First-principles data

Within r2SCAN ΔSCF on r2SCAN+rVV10 geometries, a surface Zn atom (bonded to 4 O; 1.3 Å below the adsorbate-free surface's top heavy atom; one of 2 alike) beside reacted acetylacetone (enol) (split into C5H7O2 (on Zn) and H (on O)) on hydroxylated wz-ZnO(0001) (5.6 μ-OH nm⁻²) (surface concentration Γ = 0.92 nm⁻²) (remark: the slab has an unscreened polarization field; other products may be lower) is found to have a relaxation contribution to the Zn 2p3/2 chemical shift with respect to the substrate peak of 0.18 eV.